## Rh [#225], C-O interstitial pair, supercell with 108 lattice sites
r²SCAN results
remark: not checked against measurements; may not be converged with the cell's size; only an order of magnitude, with no vibrational entropy
log10 of the equilibrium pairing constant (the pairs' concentration over the product of the lone atoms', all per host atom, in dilute solution at 100 °C): 1.4
log10 of the equilibrium pairing constant (the pairs' concentration over the product of the lone atoms', all per host atom, in dilute solution at 400 °C): 1.3

## bilayer of α-In2Se3-type Ga2Te3 (fourfold side down) sliding from AbBcA BaAcB to AbBcA CbBaC stacking, stacking sequence read from the bottom up, capital letters denote anions
LDA results
remark: not checked against measurements; rough, as the gap is nearly or fully closed; a layer's own planes slip at some shifts, so it may keep its form only by symmetry
change in the electrostatic potential step (vacuum above minus below): -4.1 mV
switchable 2D polarization (half the magnitude of the change in the vertical dipole per area): 0.018 pC/m

## parallel bilayer of boron phosphide in Ab Ab stacking, stacking sequence read from the bottom up, capital letters denote anions
LDA results
remark: not checked against measurements
energy relative to Ab Bc stacking: 55.52 meV per unit cell
interlayer spacing between the facing atomic planes: 4.130 Å

## α-cristobalite SiO₂(101) surface with 4.9 single silanol groups per nm², band of the antisymmetric Si-C stretch of CH3 bonded to Si (mixed with the rock of CH3 bonded to Si; 2 modes per cell) at the reacting site before the step O-SiMe3* + AlCl3 → O-AlCl2* + SiMe3Cl (earlier: SiMe3(NMe2) binds at O-H and loses NMe2 as HNMe2), 1.6 nm² per periodic cell
rev-vdW-DF2 results
remark: not checked against measurements; less sure, as it couples to atoms that were held
infrared intensity (per cell, field normal to the surface): 1.3 km/mol

## Cl substitution for Al at the coincidence-lattice interface between RuAl(110) and O-terminated α-quartz SiO₂(0001), one solute atom per 1.26 nm², with SiO₂ strained 1.1% and -1% to fit a 10:6 surface-cell match at 0° rotation
r²SCAN results
remark: not checked against measurements; an idealized interface, with no sites tried inside the SiO2; the partner has distorted; may not be fully relaxed; the host has moments that may be an artifact; the interface was relaxed in a higher electronic state; the solute relaxes over 1 Å off that site
segregation energy from a substitutional site in bulk RuAl (negative if bound) (most stable site): -4.23 eV

## C–H activation step C5H6(a) → C5H5(a) + H(a) on iridium (100)
rev-vdW-DF2 results
remark: not checked against measurements
reaction energy (each species adsorbed separately): -0.71 eV

## 3C-SiC (F-43m) with V on 1.56% of the Si sites (7.6×10²⁰ cm⁻³), periodic array of neutral dopants, at the undoped r2SCAN lattice, site symmetry -42m, no spin-orbit coupling
TASK on r2SCAN geometries results
remark: not checked against measurements; another form is close in energy, and other methods may prefer it
share of the conduction band edge on V: 5.2 %
spin splitting of the conduction band edge (minority minus majority): 0.024 eV

## ordered Mg₀.₂₅Zn₀.₇₅Se [#215], point defect Ti_Mg, atomically ordered alloy, each species in equilibrium with its pure elemental phase
rev-vdW-DF2 with HSE06 band edges results
remark: not checked against measurements
formation energy with Fermi level in mid gap: 1.15 eV
most stable charge with Fermi level in mid gap: 1 e

## bare SnO₂ rutile (110), etch step *SnCl2 + HCl(g) → *SnCl2-Cl + H (on 1 O) (HCl splitting its H-Cl bond; once the site has reacted with 2 HCl), A_cell = 1.29 nm²
RPBE//r2SCAN+rVV10 results
remark: not checked against measurements; sensitive to the slab's thickness
adsorption energy before reaction (negative if bound): -0.16 eV

## RuCp2 adsorbed on zinc-blende ZnS(110), with one H2S for each top Zn, a third of them split into SH and H, associative (non-dissociative) adsorption at 0.82 nm⁻²
r2SCAN+rVV10 results
remark: the surface is metastable, as it has a lower form
shortest nonbonded distance from adsorbate Ru to surface H: 2.71 Å
largest change in Ru-C bond length on adsorption: 0.018 Å

## unsupported 6-cation-layer ZrO₂ (100) slab cleaved from the antipolar Pbca phase, orientation given for a 10.1 × 5.3 × 5.1 Å bulk cell, each surface carrying 1 adsorbed HCl per 27 Å²
HSE06 on r2SCAN+rVV10 geometries results
remark: not checked against measurements; the bare film is only metastable; sensitive to the arrangement of H
change in ionisation energy from the bare film (from the bulk band edge, mean of both faces): 0.64 eV

## amorphous gallium zinc oxide with an atomic Ga:Zn ratio of 2:1, Ga atom (bonded to 4 O; 3.62 Å from the defect) at an O vacancy holding two H (charge +2; as one H on metal and a hydroxyl; the missing O was bonded to 2 Ga and 2 Zn; nearest metals Ga at 1.7 Å, Ga at 2.3 Å, Zn at 2.4 Å, Zn at 2.5 Å and Ga at 3.5 Å)
r²SCAN results
remark: such values missed their lab check; a learned potential made the glass
quadrupole coupling C_Q of ⁷¹Ga: -14.1 MHz
field-gradient asymmetry η: 0.81

## HCOOH(ads) → CHOH(ads) + O(ads) on chd-precovered (1.2 nm⁻²) Ru(10-15), 1.69 nm² cell, chd: 1,3-cyclohexadiene
harmonic transition-state theory on rev-vdW-DF2 results
remark: this method missed its lab check on clean surfaces' barriers
log10 of the forward rate constant in s⁻¹ (200 °C): 6.0
log10 of the forward rate constant in s⁻¹ (300 °C): 7.1
log10 of the forward rate constant in s⁻¹ (400 °C): 8.0
log10 of the backward rate constant in s⁻¹ (300 °C, per site at unit coverages): -1.0

## amorphous InGaZnO_x (In/Ga/Zn molar ratio 2/1/3), O atom (bonded to 1 In and 3 Zn; to 1 In, 1 Ga and 2 Zn without the defect; 1.92 Å from the defect) at an O vacancy with two H 3.6 and 3.9 Å away (charge +2; as one H on metal and a hydroxyl; the missing O was bonded to 1 In and 3 Zn; the metals nearest to the vacant site are Zn at 1.7 Å, Zn at 2.2 Å, Zn at 2.2 Å, In at 2.5 Å and Zn at 3.0 Å)
HSE06 on r2SCAN geometries results
remark: such values missed their lab check; a learned potential made the glass
quadrupole coupling C_Q of ¹⁷O: 1.65 MHz

## bare InAs(110) surface, reaction SiH3(NiPr2) → SiH3* + NiPr2* (dissociative adsorption), in-plane supercell area 1.57 nm²
HSE06-D3(BJ)//r2SCAN+rVV10 results
remark: not checked against measurements
adsorption energy before reaction (negative if bound): -0.99 eV
reaction energy (from the separated reactants to the product): -0.32 eV
reaction energy (from the separated reactants to the product, at the best site found): -0.51 eV

## Pt [#225], migration of the S interstitial, at the top of the highest barrier on the 3D diffusion pathway, 5 Pt neighboring S
r²SCAN results
remark: run without spin, though r2SCAN would give the crystal moments
Bader charge of S: 0.04 e
Bader volume of S: 10.4 Å³

## TiSi [Pnma], W migration by the vacancy mechanism, on Ti's site, paired with a vacancy of Ti, axes b < c < a
r²SCAN results
Bader charge of W (in the lowest state): 0.19 e
magnetic moment of W (in the lowest state): 0 μB
relaxation volume (in the lowest state): -5.4 Å³
shortest W-Si distance (in the lowest state): 2.53 Å
shortest W-Ti distance (in the lowest state): 3.14 Å

## oxygen vacancy with incorporated nitrogen near the interface between amorphous SiO₂ and the amorphous InGaZnO₄ beneath it, d_int = 1.2 Å (in a-InGaZnO₄, from interface #2)
HISS results
remark: one site in one model; one charge is only metastable; the defect moves or rebonds away from this site; includes a wider rearrangement of the stack; an unsure charge correction; its depth differs with its charge; the same calculation in HSE06 missed its lab check
transition level above valence band of amorphous InGaZnO4 (+4/+3): 5.67 eV

## a single Mg adatom on monolayer 1T-SnS2
GGA-PBEsol results
remark: the same calculation in r2SCAN+rVV10 missed its lab check on barriers
hopping diffusion barrier in the easiest direction: 0.677 eV

## CuAu-ordered Ga₀.₅Al₀.₅As [P4̄m2, tetragonal], Br replacing As, alloy with an ordered atomic arrangement
DD-RSH-CAM results
distance from the Br atom to its nearest neighbour, Al (charge +2): 2.62 Å
displacement of the Br atom from the lattice site (charge +2): 0.08 Å
distance from the Br atom to its nearest neighbour, Al (charge +1): 2.56 Å
displacement of the Br atom from the lattice site (charge +1): 0.10 Å
distance from the Br atom to its nearest neighbour, Al (charge 0): 2.55 Å
displacement of the Br atom from the lattice site (charge 0): 0.10 Å

## cleavage of hydrogen from surface-bound CH₃CHCH₂N(CH₃)CH₃, with CH₃CHCHN(CH₃)CH₃ and H both staying adsorbed, on Ni₂Al₃(10-11) terminated by aluminum
harmonic transition-state theory on r2SCAN+rVV10//rev-vdW-DF2 results
remark: the same calculation in rev-vdW-DF2 missed its lab check on barriers
log10 of the forward rate constant in s⁻¹ (200 °C): 0.1
log10 of the forward rate constant in s⁻¹ (300 °C): 2.6
log10 of the forward rate constant in s⁻¹ (400 °C): 4.5
log10 of the backward rate constant in s⁻¹ (300 °C, per site at unit coverages): 0.7

## wurtzite GaN, point defect Irᵢ, charge +2, spin 1/2, about Cs symmetry, nucleus: Ga with 4 N at 1.95 to 1.97 Å, 3.64 Å from the atom with the most spin
PBEsol on HSE06 geometries results
remark: this charge is never the stable one
quadrupole coupling eQVzz/h of ⁶⁹Ga: -6.71 MHz
net spin on the atom (in its Voronoi cell): 0.001 electrons

## hydroxylated anatase TiO2(001), with 4.7 terminal OH per nm², surface Ti atom (bonded to 5 O, and to F of the adsorbate; 1.6 Å below the adsorbate-free surface's top heavy atom) beside reacted HF (split into F (on Ti) and H (on O)), coverage 0.78 per nm²
r2SCAN ΔSCF on r2SCAN+rVV10 geometries results
remark: its lab check passed, but had no case like this; the real surface's full reconstruction is left out; other products may be lower; less sure for a transition metal in a compound
core-level Ti 2p3/2 binding-energy shift (relative to the substrate's own line): 0.27 eV
initial-state part of the Ti 2p3/2 shift (relative to the substrate's own line): 0.11 eV
final-state (screening) part of the Ti 2p3/2 shift (relative to the substrate's own line): 0.16 eV

## NbC [Fm-3m], F migration by the interstitial mechanism, at rest F takes a site of C and pushes that atom out
PBEsol on rescaled r2SCAN geometries results
remark: not checked against measurements
migration barrier for diffusion in three dimensions (without zero-point energy): 2.22 eV
migration barrier for diffusion in three dimensions (with zero-point energy from r2SCAN): 2.23 eV

## OH-covered monoclinic HfO₂(-111) (2.3 terminal OH nm⁻², 2.3 bridging OH nm⁻²), band of the O-H stretch of hydrogen-bonded OH bonded to two Hf (the lower in wavenumber of 2 such; one mode per cell) at the reacting site after the step O-H* + MoOCl4 → O-MoOCl3* + HCl, 1.3 nm² per periodic cell
r2SCAN+rVV10 results
remark: not checked against measurements; other bonds also changed, which the equation doesn't show; the product may have lower forms
infrared intensity (per cell, field normal to the surface): 120 km/mol

## monoclinic ZrO₂, space group P21/c, with Ba on 6.25% and Ta on 12.5% of cation sites, zero stress, one Zr₂₆Ta₄Ba₂O₆₄ special quasirandom structure (SQS)
r2SCAN+rVV10 results
mean Born effective charge of Ta: 6.21 e
mean Born effective charge of Zr: 5.36 e
mean Born effective charge of Ba: 2.90 e
mean Born effective charge of O: -2.66 e

## hydrogen-passivated Si(100)-2×1 surface with a single H on every dimer atom, C atom (in C4H10AlO; bonded to 3 H and Al) of the adsorbed product of the step Si-H* + AlMe2(OiPr) → Si-AlMe(OiPr)* + CH4, coverage = 0.85/nm2
r2SCAN ΔSCF on r2SCAN+rVV10 geometries results
remark: not checked against measurements; the product may have lower forms
initial-state part of the C 1s shift (relative to C bonded to 3 H and Al in gaseous AlMe2(OiPr)): 0.38 eV

## pristine α-Al₂O₃(0001), surface Al atom (bonded to 3 O, and to Cl of the adsorbate; 0.5 Å above the adsorbate-free surface's top heavy atom) beside the adsorbed product of the step BCl3 → BCl2* + Cl*, coverage = 0.73/nm2
HSE06 ΔSCF on r2SCAN+rVV10 geometries results
remark: its lab check passed, but had no case like this; its calibration, in a metal, may not carry over; the product may have lower forms
core-level Al 2p3/2 binding energy (from the vacuum level of the adsorbate-free surface, calibrated to one measured line): 78.01 eV

## MoO₂Cl₂ on Si-terminated Mo₃Si(110) with 7.4 Cl atoms per nm² preadsorbed, slab cell with a surface area of 1.35 nm²
optB88-vdW//rev-vdW-DF2 results
remark: the same calculation in rev-vdW-DF2 missed its lab check on clean surfaces; the layer rearranges into a higher form than its reference, and a lower one may exist; it may split as it lands
change in adsorption energy from the clean surface (positive if weaker): 2.04 eV

## Mo₂C [#60], mode I cleavage on (001), ζ-Fe₂N-type (a < c < b), cleaved within a layer whose atoms are divided between the two surfaces, C termination on both
r²SCAN results
remark: not checked against measurements
relaxed work of separation (both faces together, in the 1×1 cell): 6.56 J/m²

## amorphous In-Zn oxide (In:Zn = 1:2), O atom (neighbours In at 2.08 Å (which has 5 O), In at 2.15 Å (6 O), In at 2.16 Å (6 O); 2.51 Å from the defect) at interstitial H (charge -1; as H on metal; nearest metals In at 1.9 Å, Zn at 2.0 Å, In at 2.2 Å, In at 3.2 Å and In at 3.2 Å)
HSE06 on r2SCAN geometries results
remark: such values missed their lab check; a learned potential made the glass; usually not the lowest form at this charge
quadrupole coupling C_Q of ¹⁷O: 5.89 MHz
field-gradient asymmetry η: 0.49

## Ni-doped Σ3 (112)[1-10] symmetric tilt grain boundary of fcc Al, at interstitial sites, 5.12 atoms nm⁻² of solute
r2SCAN + Landauer transport results
remark: this method missed its lab check on pure metals' clean boundaries; may not be converged
specific resistance added to the clean boundary's: 0.225 fΩ m²
specific resistance: 0.564 fΩ m²
mean electron reflection probability: 44.4 %
Landauer conductance per area: 0.7873 ×10¹⁵ S/m²